First-principles data

[RPBE//rev-vdW-DF2] formation of solid tungsten from WBr5(g) and 5/2 BH3(g) with release of 5/2 BHBr2(g) and 5/2 H2(g) (remark: this method missed its lab check, putting depositions too far uphill): ΔE_elec of reaction = -2.80 eV, reaction free energy at 200 °C with each gas at 1 bar = -3.75 eV, reaction free energy at 300 °C with each gas at 1 bar = -3.91 eV, reaction free energy at 400 °C with each gas at 1 bar = -4.08 eV
[rev-vdW-DF2] conversion of 10 gaseous Ti(CH3)Cl3, 2 gaseous SiHCl3 and 4 gaseous H2 into solid TiSi2, 9 gaseous TiCl4 and 10 gaseous CH4 (remark: this method missed its lab check, putting depositions too far uphill): ΔE_elec of reaction = -11.13 eV, reaction free energy at 200 °C with each gas at 1 bar = -10.72 eV, reaction free energy at 300 °C with each gas at 1 bar = -10.82 eV, reaction free energy at 400 °C with each gas at 1 bar = -10.88 eV
[optB88-vdW//rev-vdW-DF2] reaction Co(Me-amd)2(g) + 4 HCOOH(g) → Co(s) + 4 HCN(g) + 8 CO(g) + 11 H2(g), Me-amd: N,N'-dimethylacetamidinate (remark: this method missed its lab check, putting depositions too far uphill): ΔE_elec of reaction = 15.45 eV, reaction free energy at 200 °C with each gas at 1 bar = 0.82 eV, reaction free energy at 300 °C with each gas at 1 bar = -1.62 eV, reaction free energy at 400 °C with each gas at 1 bar = -4.07 eV
[rev-vdW-DF2] the reaction Ni(tmeda)Cl2(g) + 3/2 [Al(N(CH3)2)3]2(g) → NiAl(s) + 2 Al(N(CH3)2)2Cl(g) + tmeda(g) + 5 CH3NCH2(g) + 5/2 H2(g), tmeda: tetramethylethylenediamine (remark: this method missed its lab check, putting depositions too far uphill): ΔE_elec of reaction = 7.16 eV, reaction free energy at 200 °C with each gas at 1 bar = -0.34 eV, reaction free energy at 300 °C with each gas at 1 bar = -1.68 eV, reaction free energy at 400 °C with each gas at 1 bar = -3.02 eV
[RPBE//rev-vdW-DF2] reaction 2 NiCp(NO)(g) + 5/2 [AlH(CH3)2]2(g) → Ni2Al3(s) + 2 AlCp(g) + 2 CO(g) + 3/2 H2(g) + N2(g) + 8 CH4(g) (remark: this method missed its lab check, putting depositions too far uphill): ΔE_elec of reaction = -6.36 eV, reaction free energy at 200 °C with each gas at 1 bar = -12.03 eV, reaction free energy at 300 °C with each gas at 1 bar = -13.17 eV, reaction free energy at 400 °C with each gas at 1 bar = -14.28 eV
[RPBE//rev-vdW-DF2] MoSi2(s) formation via Mo(CO)6(g) + 2 SiH3N(CH3)2(g) → MoSi2(s) + 2 CH3NCH2(g) + 6 CO(g) + 4 H2(g) (remark: this method missed its lab check, putting depositions too far uphill): ΔE_elec of reaction = 5.52 eV, reaction free energy at 200 °C with each gas at 1 bar = -0.92 eV, reaction free energy at 300 °C with each gas at 1 bar = -2.09 eV, reaction free energy at 400 °C with each gas at 1 bar = -3.27 eV
[optB88-vdW//rev-vdW-DF2] reaction Ru(hfac)2(CO)2(g) + 6 HCOOH(g) → Ru(s) + 18 CO(g) + H2(g) + 12 HF(g), hfac: hexafluoroacetylacetonate (remark: this method missed its lab check, putting depositions too far uphill): ΔE_elec of reaction = 13.75 eV, reaction free energy at 200 °C with each gas at 1 bar = -5.80 eV, reaction free energy at 300 °C with each gas at 1 bar = -9.47 eV, reaction free energy at 400 °C with each gas at 1 bar = -13.12 eV
[optB88-vdW//rev-vdW-DF2] reaction 5 MoCl4(g) + 29/3 SiH3N(CH3)2(g) → Mo5Si3(s) + 20/3 SiHCl3(g) + 29/3 CH3NCH2(g) + 16 H2(g) (remark: this method missed its lab check, putting depositions too far uphill): ΔE_elec of reaction = -1.42 eV, reaction free energy at 200 °C with each gas at 1 bar = -13.04 eV, reaction free energy at 300 °C with each gas at 1 bar = -15.03 eV, reaction free energy at 400 °C with each gas at 1 bar = -17.05 eV
[RPBE//rev-vdW-DF2] the reaction ScCp2Cl(g) + 5/14 Si3H8(g) → ScSi(s) + 2 CpH(g) + 1/14 SiCl2(g) + 6/7 HCl(g) (remark: this method missed its lab check, putting depositions too far uphill): ΔE_elec of reaction = 2.16 eV, reaction free energy at 200 °C with each gas at 1 bar = 1.21 eV, reaction free energy at 300 °C with each gas at 1 bar = 1.01 eV, reaction free energy at 400 °C with each gas at 1 bar = 0.82 eV
[rev-vdW-DF2] reaction Hf(CH3O)(MeCp)2(CH3)(g) + SiH3Cl(g) → HfSi(s) + 2 cyclo[C(CH2)CHCHCHCH](g) + HCHO(g) + 2 H2(g) + CH4(g) + HCl(g) (remark: this method missed its lab check, putting depositions too far uphill): ΔE_elec of reaction = 5.66 eV, reaction free energy at 200 °C with each gas at 1 bar = 1.95 eV, reaction free energy at 300 °C with each gas at 1 bar = 1.29 eV, reaction free energy at 400 °C with each gas at 1 bar = 0.62 eV
[RPBE//rev-vdW-DF2] reaction Rh(EtCp)(CO)2(g) + 2 CH3OH(g) → Rh(s) + EtCpH(g) + 1/20 cyclo[C(CHCH3)CHCHCHCH](g) + 2 CO2(g) + 33/20 CH4(g), EtCpH: 1-ethylcyclopentadiene (remark: this method missed its lab check, putting depositions too far uphill): ΔE_elec of reaction = -2.21 eV, reaction free energy at 200 °C with each gas at 1 bar = -3.17 eV, reaction free energy at 300 °C with each gas at 1 bar = -3.35 eV, reaction free energy at 400 °C with each gas at 1 bar = -3.52 eV
[rev-vdW-DF2] reaction Ir(hfac)(CO)2(g) + CH3CH2I(g) + 3/2 H2(g) → Ir(s) + 2 CF3CHO(g) + C2H2(g) + 2 CO(g) + CH4(g) + HI(g), hfac: hexafluoroacetylacetonate (remark: this method missed its lab check, putting depositions too far uphill): ΔE_elec of reaction = 4.21 eV, reaction free energy at 200 °C with each gas at 1 bar = 1.10 eV, reaction free energy at 300 °C with each gas at 1 bar = 0.50 eV, reaction free energy at 400 °C with each gas at 1 bar = -0.09 eV
[r2SCAN+rVV10//rev-vdW-DF2] reaction Ni(EtCp)2(g) + 4 SiH2I2(g) → NiSi2(s) + 2 cyclo[C(CHCH3)CHCHCHCH](g) + 2 SiI4(g) + 5 H2(g) (remark: this method missed its lab check, putting depositions too far uphill): ΔE_elec of reaction = 0.74 eV, reaction free energy at 200 °C with each gas at 1 bar = -1.67 eV, reaction free energy at 300 °C with each gas at 1 bar = -2.08 eV, reaction free energy at 400 °C with each gas at 1 bar = -2.51 eV
[optB88-vdW//rev-vdW-DF2] reaction 4 HfCpCl3(g) + 1/2 H2(g) + 2 SiH4(g) → HfSi2(s) + 3 HfCl4(g) + 17/2 C2H2(g) + 3 CH4(g) (remark: this method missed its lab check, putting depositions too far uphill): ΔE_elec of reaction = 17.63 eV, reaction free energy at 200 °C with each gas at 1 bar = 11.16 eV, reaction free energy at 300 °C with each gas at 1 bar = 9.88 eV, reaction free energy at 400 °C with each gas at 1 bar = 8.59 eV
[optB88-vdW//rev-vdW-DF2] gas–solid reaction Mo(PF3)6(g) + O2(g) -> Mo(s) + 2 POF3(g) + 4 PF3(g) (remark: this method missed its lab check, putting depositions too far uphill): ΔE_elec of reaction = -2.37 eV, reaction free energy at 200 °C with each gas at 1 bar = -5.79 eV, reaction free energy at 300 °C with each gas at 1 bar = -6.44 eV, reaction free energy at 400 °C with each gas at 1 bar = -7.08 eV
[RPBE//rev-vdW-DF2] reaction Cu(acac)2(g) + 3/2 [AlCl3]2(g) + 5/2 H2(g) → CuAl(s) + 2 Al(acac)Cl2(g) + 5 HCl(g), acac: acetylacetonate (remark: this method missed its lab check, putting depositions too far uphill): ΔE_elec of reaction = 0.69 eV, reaction free energy at 200 °C with each gas at 1 bar = -0.70 eV, reaction free energy at 300 °C with each gas at 1 bar = -0.98 eV, reaction free energy at 400 °C with each gas at 1 bar = -1.26 eV